Simulation summary

B3 ZnO | r2SCAN | calculated band gap: 1.13 eV [observed: band gap = 3.27 eV (zinc blende)]
Fm-3m Cu(100) on Fm-3m LaN(100) | r2SCAN+rVV10 | minimum distance across the interface d_min: 1.99 angstrom | interface dipole: 2.02 eV